Computed values

r²SCAN run on AlAuMg2 (0001) surface [P63/mmc, #194], outermost layer Mg, subsurface AuAl finished: mean in-plane tensile surface stress = 0.9 N/m
r²SCAN run on Pt2ThGe2 (100) surface [P4/nmm, #129], outermost layer Pt2ThGe2, subsurface Pt2ThGe2 finished: mean in-plane tensile surface stress = 3.1 N/m